Simulation summary

Calculations on GaAg2BaSe4 (I222, no. 23) with r²SCAN+rVV10 yield a G of 19.9 GPa, a Young's modulus E of 52.5 GPa, a negative ratio of transverse to axial strain of 0.32, a density ρ of 6.04 g/cc, a B of 46.3 GPa and a universal anisotropic index of 0.41.

With r²SCAN, we obtain for Sc5Se2 (C2/c, no. 15) a G of 25.9 GPa, a Young's modulus E of 69.1 GPa, a negative ratio of transverse to axial strain of 0.33, a density ρ of 4.12 g/cc, a B of 68.0 GPa and a universal anisotropic index of 4.6.

With r²SCAN, we obtain for Heusler Ni2ZrIn (Fm-3m) a G of 58.8 GPa, a Young's modulus E of 157 GPa, a negative ratio of transverse to axial strain of 0.33, a density ρ of 8.72 g/cc, a B of 154 GPa and a universal anisotropic index of 0.40.

With r²SCAN, we obtain for WVTi (Imma, no. 74) a G of 50.6 GPa, a Young's modulus E of 140 GPa, a negative ratio of transverse to axial strain of 0.38, a density ρ of 9.86 g/cc, a B of 192 GPa and a universal anisotropic index of 0.26.

With r²SCAN, we obtain for TiRh6Al (P4/mmm) a G of 115 GPa, a Young's modulus E of 300 GPa, a negative ratio of transverse to axial strain of 0.30, a density ρ of 10.4 g/cc, a B of 247 GPa and a universal anisotropic index of 1.1.

Calculations on AgRhHf4 (P4/mmm, no. 123) with r²SCAN yield a G of 60.3 GPa, a Young's modulus E of 158 GPa, a negative ratio of transverse to axial strain of 0.31, a density ρ of 13.1 g/cc, a B of 136 GPa and a universal anisotropic index of 0.35.

Calculations on Ni9Ti2Si (P4/mmm, no. 123) with r²SCAN yield a G of 112 GPa, a Young's modulus E of 287 GPa, a negative ratio of transverse to axial strain of 0.28, a density ρ of 8.17 g/cc, a B of 222 GPa and a universal anisotropic index of 0.52.

With r²SCAN, we obtain for Pt2LuSi (Pnma, no. 62) a G of 65.3 GPa, a Young's modulus E of 174 GPa, a negative ratio of transverse to axial strain of 0.33, a density ρ of 14.6 g/cc, a B of 166 GPa and a universal anisotropic index of 0.39.

Calculations on AgScS2O8 (C2/m, no. 12) with r²SCAN yield a G of 20.3 GPa, a Young's modulus E of 51.6 GPa, a negative ratio of transverse to axial strain of 0.27, a density ρ of 3.48 g/cc, a B of 21.3 GPa and a universal anisotropic index of 4.0.

Calculations on BaBr2·H2O (Pnma, no. 62) with r²SCAN yield a G of 10.1 GPa, a Young's modulus E of 26.7 GPa, a negative ratio of transverse to axial strain of 0.33, a density ρ of 4.10 g/cc, a B of 26.1 GPa and a universal anisotropic index of 0.16. As measured, BaBr2·H2O (Pnma) has a density of 4.18 g/cm³.

Calculations on In6Ni3La (Pmmn, no. 59) with r²SCAN yield a G of 44.3 GPa, a Young's modulus E of 113 GPa, a negative ratio of transverse to axial strain of 0.28, a density ρ of 8.28 g/cc, a B of 84.6 GPa and a universal anisotropic index of 0.20.

With r²SCAN, we obtain for CaPdPt2 (R-3m) a G of 60.8 GPa, a Young's modulus E of 161 GPa, a negative ratio of transverse to axial strain of 0.32, a density ρ of 12.2 g/cc, a B of 150 GPa and a universal anisotropic index of 0.35.

Calculations on Ir4RhNb5 (P4/mmm, no. 123) with r²SCAN yield a G of 104 GPa, a Young's modulus E of 275 GPa, a negative ratio of transverse to axial strain of 0.33, a density ρ of 14 g/cc, a B of 267 GPa and a universal anisotropic index of 0.99.

Calculations on Ta2Li2O3F6 (P3121, no. 152) with r²SCAN yield a G of 17.6 GPa, a Young's modulus E of 47.1 GPa, a negative ratio of transverse to axial strain of 0.34, a density ρ of 4.70 g/cc, a B of 47.4 GPa and a universal anisotropic index of 1.3.

Calculations on Ga2Ca5As6 (Pbam, no. 55) with r²SCAN yield a G of 37.4 GPa, a Young's modulus E of 91.3 GPa, a negative ratio of transverse to axial strain of 0.22, a density ρ of 4.22 g/cc, a B of 54.2 GPa and a universal anisotropic index of 0.11. In the lab, it shows a density of 4.11 g/cm³ (orthorhombic, directly measured).

With r²SCAN, we obtain for Pd6YSi4 (P-6m2, no. 187) a G of 56.8 GPa, a Young's modulus E of 154 GPa, a negative ratio of transverse to axial strain of 0.35, a density ρ of 8.29 g/cc, a B of 172 GPa and a universal anisotropic index of 0.08.